Simulation summary

formula, system, functional, remark, "change in adsorbate binding energy from the clean surface (positive = weakened, negative = strengthened) [eV]"
atomic H adsorbed on Rh(211) precovered with 2.2 hfac per nm², "1.78 nm² cell, hfac: hexafluoroacetylacetonate", optB88-vdW//rev-vdW-DF2, the same calculation in rev-vdW-DF2 missed its lab check on clean surfaces; the layer rearranges into a lower form than its reference; the search may have missed a lower arrangement of the layer; the clean surface's cell may differ in width, 0.12
CH3CH(CH3)OH adsorbate on Mo(110) precovered with ethylcyclopentadienyl at an areal density of 2.3 nm⁻², 1.75 nm² surface supercell, RPBE//rev-vdW-DF2, the same calculation in rev-vdW-DF2 missed its lab check on clean surfaces; the clean surface's cell may differ in width, 0.59
"CH3 adsorbed on Ru(0001) precovered with 2,4-dimethylpentadienyl at 1.3 per nm²", "1.59 nm² cell, dmpd: 2,4-dimethylpentadienyl", r2SCAN+rVV10//rev-vdW-DF2, the same calculation in rev-vdW-DF2 missed its lab check on clean surfaces; the clean surface's cell may differ in width, 0.19
H2 adsorbate on the Al3Sc(111) slab with mixed Al–Sc termination and a pre-existing Cl adlayer of 8.6 atoms/nm², 1.16 nm² surface supercell, r2SCAN+rVV10//rev-vdW-DF2, the same calculation in rev-vdW-DF2 missed its lab check on clean surfaces; it binds differently on the clean surface, 0.25
CH3 adsorbed on (111)-oriented iridium after prior adsorption of 1.9 C₅H₅ groups per nm², 1.61 nm² surface supercell, r2SCAN+rVV10//rev-vdW-DF2, the same calculation in rev-vdW-DF2 missed its lab check on clean surfaces; the layer has a lower arrangement that the search missed; the clean surface's cell may differ in width, 0.06